First-principles data

With transition-state theory on optB88-vdW//r2SCAN+rVV10, we obtain for the reaction Hf(NMe2)4 → Hf(NMe2)3* + NMe2* (Hf(NMe2)4 = tetrakis(dimethylamido)hafnium) at a full inhibitor layer of butanethiol (bound by BuSH → C4H9S* + H*; 5.1 per nm²) on bare C54-TiSi2(001) (1.57 nm² cell, gas at 10 Pa) (remark: not checked against measurements; a surface atom is drawn up, over an unknown barrier; from a constrained structure, not a true saddle; includes a rearrangement of the surface; other bonds change too; the final products' energy is unknown; the inhibitors move aside, over an unknown barrier; the slab has a lower form; with estimated vibrations) a log10(net TOF / s⁻¹) at 150 °C, without competing reactions of -39.7, a log10(net TOF / s⁻¹) at 250 °C, without competing reactions of -33.5 and a log10(net TOF / s⁻¹) at 350 °C, without competing reactions of -29.3.
With transition-state theory on HSE06-D3(BJ)//r2SCAN+rVV10, we obtain for the reaction [C5H8O2]H* + RuO4 → [C5H8O2]ORuO2(OH)* at a full inhibitor layer of pivalic acid (bound by tBuCOOH + OH* → C5H9O2* + H2O; 0.7 per nm²) on methylated a-SiO2 (SiOCH model) with 2.8 Si-CH3 and 1.4 OH per nm² (1.45 nm² cell, gas at 10 Pa) (remark: not checked against measurements; one patch of a glass that a learned potential made; the slab may have a lower form; with estimated vibrations) a log10(net TOF / s⁻¹) at 150 °C, without competing reactions of -5.6, a log10(net TOF / s⁻¹) at 250 °C, without competing reactions of -4.5 and a log10(net TOF / s⁻¹) at 350 °C, without competing reactions of -3.7.
Calculations on the reaction Ru(dmbd)(CO)3 → C9H9O3Ru* + H* (by C-H scission; Ru(dmbd)(CO)3 = tricarbonyl(2,3-dimethylbutadiene)ruthenium) at a full inhibitor layer of ethanol (bound by EtOH → C2H5O* + ½ H2; 5.7 per nm²) on clean ruthenium (0001) surface (1.57 nm² cell, gas at 10 Pa) with transition-state theory on optB88-vdW//r2SCAN+rVV10 (remark: not checked against measurements; an unconfirmed saddle; assumes that the H is carried off; the inhibitors move aside, over an unknown barrier; with estimated vibrations) yield a log10(net TOF / s⁻¹) at 150 °C, without competing reactions of -19.6, a log10(net TOF / s⁻¹) at 250 °C, without competing reactions of -16.5 and a log10(net TOF / s⁻¹) at 350 °C, without competing reactions of -14.2.
Calculations on the reaction [C4H10N]H* + Ru(EtCp)2 → [C4H10N]Ru(EtCp)* + EtCpH (Ru(EtCp)2 = bis(ethylcyclopentadienyl)ruthenium) at a full inhibitor layer of butylamine (bound by BuNH2 → C4H11N*; 1.7 per nm²) on NH2/NH-terminated amorphous Si3N4 (4.3 NH2/nm², 4.3 NH/nm²) (1.16 nm² cell, gas at 10 Pa) with transition-state theory on ωB97M-V//r2SCAN+rVV10 (remark: not checked against measurements; a spectator ligand has slipped on or left its metal; an unconfirmed saddle; its edge-sharing tetrahedra may be unusually reactive; one patch of a glass that a learned potential made; other bonds change too; the slab has a lower form; with estimated vibrations) yield a log10(net TOF / s⁻¹) at 150 °C, without competing reactions of -36.6, a log10(net TOF / s⁻¹) at 250 °C, without competing reactions of -29.6 and a log10(net TOF / s⁻¹) at 350 °C, without competing reactions of -25.1.
Calculations on the reaction [C4H9S]* + Ru(dmbd)(CO)3 → [C4H9S]Ru(dmbd)(CO)2* + CO (Ru(dmbd)(CO)3 = tricarbonyl(2,3-dimethylbutadiene)ruthenium) at a full inhibitor layer of butanethiol (bound by BuSH → C4H9S* + ½ H2; 5.6 per nm²), less one molecule per cell, on bare TiN(100) (1.78 nm² cell, gas at 10 Pa) with transition-state theory on r2SCAN+rVV10 (remark: not checked against measurements; a spectator ligand has slipped on or left its metal; from a constrained structure, not a true saddle; its electronic state is in doubt; the reference layer relaxed to a lower form; the separated products may be too high; with estimated vibrations) yield a log10(net TOF / s⁻¹) at 150 °C, without competing reactions of -30.1, a log10(net TOF / s⁻¹) at 250 °C, without competing reactions of -25.0 and a log10(net TOF / s⁻¹) at 350 °C, without competing reactions of -21.5.
With transition-state theory on r2SCAN+rVV10, we obtain for the reaction [C2H5S]* + MoO2Cl2 → Cl* + [C2H5S]MoO2Cl at a full inhibitor layer of ethanethiol (bound by EtSH + OH* → C2H5S* + H2O; 4.5 per nm²), less one molecule per cell, on amorphous Al2O3 with 7.2 OH per nm² (1.11 nm² cell, gas at 10 Pa) (remark: not checked against measurements; one patch of a glass that a learned potential made; the slab has a lower form; with estimated vibrations) a log10(net TOF / s⁻¹) at 250 °C, without competing reactions of 2.8, a log10(net TOF / s⁻¹) at 400 °C, without competing reactions of 1.8 and a log10(net TOF / s⁻¹) at 550 °C, without competing reactions of 1.2.
Calculations on the reaction Si-H* + MoOF4 → Si-F* + MoHOF3 on Si(100)-(2×1):H with one H per dimer atom (1.18 nm² cell, gas at 10 Pa) with transition-state theory on HSE06-D3(BJ)//r2SCAN+rVV10 (remark: r2SCAN+rVV10 missed its lab check on sticking probabilities; an electron probably moves on adsorption) yield a log10(net TOF / s⁻¹) at 150 °C, without competing reactions of -6.4, a log10(net TOF / s⁻¹) at 250 °C, without competing reactions of -5.2, a log10(net TOF / s⁻¹) at 350 °C, without competing reactions of -4.3 and a log10(net TOF / s⁻¹) at 450 °C, without competing reactions of -3.6.
With transition-state theory on optB88-vdW//r2SCAN+rVV10, we obtain for the reaction O-H* + Hf(NMe2)4 → O-Hf(NMe2)3* + HNMe2 (Hf(NMe2)4 = tetrakis(dimethylamido)hafnium) at a full inhibitor layer of butanethiol (bound by BuSH + OH* → C4H9S* + H2O; 3.3 per nm²), less one molecule per cell, on amorphous HfO2 with 6.7 OH/nm² (1.19 nm² cell, gas at 10 Pa) (remark: not checked against measurements; an unconfirmed saddle; one patch of a glass that a learned potential made; the separated products may be too high; with estimated vibrations) a log10(net TOF / s⁻¹) at 150 °C, without competing reactions of 4.1, a log10(net TOF / s⁻¹) at 250 °C, without competing reactions of 4.1 and a log10(net TOF / s⁻¹) at 350 °C, without competing reactions of 3.6.
Calculations on the reaction Ru(EtCp)2 → C14H17Ru* + H* (by C-H scission; Ru(EtCp)2 = bis(ethylcyclopentadienyl)ruthenium) at a full inhibitor layer of HCOOH (bound by HCOOH → CHO2* + ½ H2; 6.7 per nm²) on bare Cu(111) (1.48 nm² cell, gas at 10 Pa) with transition-state theory on rev-vdW-DF2//r2SCAN+rVV10 (remark: not checked against measurements; an unconfirmed saddle; assumes that the H is carried off; the inhibitors move aside, over an unknown barrier; with estimated vibrations) yield a log10(net TOF / s⁻¹) at 150 °C, without competing reactions of -21.0, a log10(net TOF / s⁻¹) at 250 °C, without competing reactions of -17.1 and a log10(net TOF / s⁻¹) at 350 °C, without competing reactions of -14.4.
With transition-state theory on optB88-vdW//r2SCAN+rVV10, we obtain for the reaction Ge-H* + Ge2H6 → Ge-GeH2(GeH3)* + H2 on Ge(100)-(2×1):H with one H per dimer atom (1.28 nm² cell, gas at 10 Pa) (remark: r2SCAN+rVV10 missed its lab check on sticking probabilities; a lower path may exist) a log10(net TOF / s⁻¹) at 150 °C, without competing reactions of -12.1, a log10(net TOF / s⁻¹) at 250 °C, without competing reactions of -9.7, a log10(net TOF / s⁻¹) at 350 °C, without competing reactions of -8.1 and a log10(net TOF / s⁻¹) at 450 °C, without competing reactions of -6.8.
Calculations on the reaction Ru(tmm)(CO)3 → Ru(tmm)(CO)2* + CO (Ru(tmm)(CO)3 = tricarbonyl(trimethylenemethane)ruthenium) at a full inhibitor layer of acetic acid (bound by AcOH + OH* → C2H3O2* + H2O; 4.1 per nm²), less one molecule per cell, on amorphous TiO2 with 4.1 OH/nm² (1.46 nm² cell, gas at 10 Pa) with transition-state theory on ωB97M-V//r2SCAN+rVV10 (remark: not checked against measurements; from a constrained structure, not a true saddle; its electronic state is in doubt; one patch of a glass that a learned potential made; with estimated vibrations) yield a log10(net TOF / s⁻¹) at 150 °C, without competing reactions of -13.1, a log10(net TOF / s⁻¹) at 250 °C, without competing reactions of -10.8 and a log10(net TOF / s⁻¹) at 350 °C, without competing reactions of -9.2.
Calculations on the reaction Ru(CO)3(tmm·H)* + H2 → Ru(CO)2(tmm·H)(H2)* + CO on amorphous Ta2O5 slab with a surface OH density of 4.7 nm⁻² bearing the O-Ru(CO)3(tmm·H)* species from addition of Ru(tmm)(CO)3 to O-H* (1.27 nm² cell, gas at 10 Pa) with transition-state theory on r2SCAN+rVV10 (remark: not checked against measurements; a lower path may exist; one patch of a glass that a learned potential made; the slab has a lower form; with estimated vibrations) yield a log10(net TOF / s⁻¹) at 150 °C, without competing reactions of -9.8, a log10(net TOF / s⁻¹) at 250 °C, without competing reactions of -7.2, a log10(net TOF / s⁻¹) at 350 °C, without competing reactions of -5.5 and a log10(net TOF / s⁻¹) at 450 °C, without competing reactions of -4.2.
With transition-state theory on optB88-vdW//r2SCAN+rVV10, we obtain for the reaction Mo(PhEt)2 → C16H19Mo* + H* (by C-H scission; Mo(PhEt)2 = bis(ethylbenzene)molybdenum) at a full inhibitor layer of acetic acid (bound by AcOH → C2H3O* + O* + ½ H2; 3.9 per nm²), less one molecule per cell, on clean molybdenum (110) surface (1.54 nm² cell, gas at 10 Pa) (remark: not checked against measurements; an unconfirmed saddle; assumes that the H is carried off; the adsorbed precursor is ionized, so this holds only at about one per cell; the inhibitors move aside, over an unknown barrier; with estimated vibrations) a log10(net TOF / s⁻¹) at 150 °C, without competing reactions of 4.2, a log10(net TOF / s⁻¹) at 250 °C, without competing reactions of 4.1 and a log10(net TOF / s⁻¹) at 350 °C, without competing reactions of 4.1.
Calculations on the reaction [C2H5O]* + Ru(EtCp)2 → EtCp* + [C2H5O]Ru(EtCp) (Ru(EtCp)2 = bis(ethylcyclopentadienyl)ruthenium) at a full inhibitor layer of ethanol (bound by EtOH → C2H5O* + ½ H2; 6.7 per nm²), less one molecule per cell, on clean tungsten (110) surface (1.48 nm² cell, gas at 10 Pa) with transition-state theory on r2SCAN+rVV10 (remark: not checked against measurements; an inhibitor lifts off the surface, over an unknown barrier; from a constrained structure, not a true saddle; includes a rearrangement of the surface; the final products' energy is unknown; the reference layer relaxed to a lower form; the top may be a constrained point on the way into the layer; with estimated vibrations) yield a log10(net TOF / s⁻¹) at 150 °C, without competing reactions of -29.8, a log10(net TOF / s⁻¹) at 250 °C, without competing reactions of -24.5 and a log10(net TOF / s⁻¹) at 350 °C, without competing reactions of -20.8.
Calculations on the reaction N-H* + HfCp(OMe)3 → N-Hf(C5H5)(OMe)2* + MeOH (HfCp(OMe)3 = (cyclopentadienyl)trimethoxohafnium) on AlN(0001) with 0.75 ML NH2 + 0.25 ML NH3 on the surface Al atoms (1.00 nm² cell, gas at 10 Pa) with transition-state theory on optB88-vdW//r2SCAN+rVV10 (remark: r2SCAN+rVV10 missed its lab check on sticking probabilities; a lower path may exist; the polar slab has an unscreened field) yield a log10(net TOF / s⁻¹) at 150 °C, without competing reactions of -10.3, a log10(net TOF / s⁻¹) at 250 °C, without competing reactions of -9.4, a log10(net TOF / s⁻¹) at 350 °C, without competing reactions of -8.7 and a log10(net TOF / s⁻¹) at 450 °C, without competing reactions of -8.2.
Calculations on the reaction O-H* + Hf(OtBu)4 → O-Hf(OtBu)3* + tBuOH (Hf(OtBu)4 = tetrakis(tert-butoxo)hafnium) on amorphous MoO3 with an OH density of 4.1 nm⁻², as a model of native Mo oxide (1.46 nm² cell, gas at 10 Pa) with transition-state theory on r2SCAN+rVV10 (remark: this method missed its lab check on sticking probabilities; a structure isn't fully relaxed; an upper limit; no saddle was found; one patch of a glass that a learned potential made; with estimated vibrations) yield a log10(net TOF / s⁻¹) at 150 °C, without competing reactions of 4.1, a log10(net TOF / s⁻¹) at 250 °C, without competing reactions of 4.0, a log10(net TOF / s⁻¹) at 350 °C, without competing reactions of 4.0 and a log10(net TOF / s⁻¹) at 450 °C, without competing reactions of 3.9.